First-principles data

r2SCAN gives alpha-Ge$_3$N$_4$ (+2.4% (11-20) biaxial strain) a calculated E$_{gap}$ of 2.48 eV.
PBEsol+D3(BJ) predicts that Zn$_4$AsPN$_6$ (space group Cm) (-1% (010) biaxial strain) has a calculated lowest direct band-gap energy E$_{dir}$ of 2.760 eV.
r2SCAN predicts that Li$_2$PtS$_2$ (space group Cmc2$_1$) has a m$_e$* of 0.64 m_e.
rev-vdW-DF2 predicts that ScGeTe$_3$ (space group P-31m) (remark: without LO-TO splitting) has a highest-frequency Γ mode without LO–TO splitting of 274 cm^-1.